DFT results

PBEsol predicts that niobium iron aluminum carbide (NbFe2AlC2) (P63/mmc) has a volume of 10.7 Å³ per atom.

r2SCAN gives silver zinc aluminum oxide (AgZnAlO3) (C2/m) a calculated least direct gap of 0.73 eV.